Calculated properties

At the PBEsol on HSE06 geometries level, beryllium at the aluminum position in α-Al2O3 (No. 167) (charge 0, spin 1/2, about C1 symmetry, nucleus: Al with 6 O at 1.85 to 1.96 Å, 1.9 Å from the atom with the most spin) (remark: the isotropic part lacks core polarization) shows a ²⁷Al isotropic hyperfine coupling constant of -14.5 MHz and an axial part b of the aluminum-27 hyperfine interaction (A∥ = A_iso + 2b) of 0.72 MHz. At the DD-PBE0 on HSE06 geometries level, a defect pair of zinc at the aluminum position and calcium at the aluminum position in AlN (charge 0, spin 1, about C1 symmetry, nucleus: Al with 4 N at 1.86 to 1.90 Å, 1.9 Å from the atom with the most spin, the lower in isotropic coupling's size of 2 such) (remark: the isotropic part lacks core polarization) shows a ²⁷Al isotropic hyperfine coupling constant of -13.3 MHz and an axial part b of the aluminum-27 hyperfine interaction (A∥ = A_iso + 2b) of 0.48 MHz. According to DD-PBE0 on HSE06 geometries, a defect pair of tungsten at the hafnium position and aluminum at the zirconium position in ordered Hf0.5Zr0.5O2 (No. 7) (polar orthorhombic phase, Hf and Zr in alternate (001) planes, charge 0, spin 1/2, about C1 symmetry, nucleus: Al with 5 O at 1.81 to 2.06 Å, part of the defect, 3.86 Å from the atom with the most spin) (remark: the isotropic part lacks core polarization) has a ²⁷Al isotropic hyperfine coupling constant of 0.20 MHz and an axial part b of the aluminum-27 hyperfine interaction (A∥ = A_iso + 2b) of 0.34 MHz. At the PBEsol on HSE06 geometries level, a defect pair of an oxygen vacancy and aluminum at the germanium position in quartz-type GeO2 (charge 0, spin 1/2, about C1 symmetry, nucleus: Al with 4 O at 1.69 to 1.97 Å, part of the defect, 4.35 Å from the atom with the most spin) (remark: the isotropic part lacks core polarization) shows a ²⁷Al isotropic hyperfine coupling constant of -0.02 MHz and an axial part b of the aluminum-27 hyperfine interaction (A∥ = A_iso + 2b) of 0.30 MHz. At the DD-PBE0 on HSE06 geometries level, Al on Y's site next to Zr on Y's site in cubic Y2O3 (Ia-3) (charge 0, spin 1/2, on the Y site with 6 O at a mean 2.28 Å and the Y site with 6 O at a mean 2.28 Å, about C1 symmetry, nucleus: Al with 4 O at 1.82 to 1.86 Å, part of the defect, 3.26 Å from the atom with the most spin) (remark: the isotropic part lacks core polarization) shows a ²⁷Al isotropic hyperfine coupling constant of 34.0 MHz and an axial part b of the aluminum-27 hyperfine interaction (A∥ = A_iso + 2b) of 0.51 MHz. According to DD-PBE0 on HSE06 geometries, a defect pair of aluminum at the tin position and aluminum at the tin position in rutile SnO2 (charge -1, spin 1/2, about Cs symmetry, nucleus: Al with 6 O at 1.89 to 2.11 Å, part of the defect, 2.11 Å from the atom with the most spin) (remark: the isotropic part lacks core polarization) has a ²⁷Al isotropic hyperfine coupling constant of -13.4 MHz and an axial part b of the aluminum-27 hyperfine interaction (A∥ = A_iso + 2b) of 0.86 MHz. According to r²SCAN on HSE06 geometries, a defect pair of nitrogen at the oxygen position and aluminum at the lanthanum position in hexagonal La2O3 (charge 0, spin 1/2, on the O site with 6 La at a mean 2.73 Å, about Cs symmetry, nucleus: Al with 4 O at 1.79 to 1.81 Å, part of the defect, 3.57 Å from the atom with the most spin) (remark: this charge is never the stable one; the isotropic part lacks core polarization) has a ²⁷Al isotropic hyperfine coupling constant of -1.54 MHz and an axial part b of the aluminum-27 hyperfine interaction (A∥ = A_iso + 2b) of 0.40 MHz. At the DD-PBE0 on HSE06 geometries level, a defect pair of fluorine at the oxygen position and aluminum at the titanium position in rutile TiO2 (charge -1, spin 1/2, about C1 symmetry, nucleus: Al with 5 O at 1.87 to 1.95 Å and 1 F at 1.91 Å, part of the defect, 3.48 Å from the atom with the most spin) (remark: the isotropic part lacks core polarization) shows a ²⁷Al isotropic hyperfine coupling constant of 0.07 MHz and an axial part b of the aluminum-27 hyperfine interaction (A∥ = A_iso + 2b) of 0.31 MHz.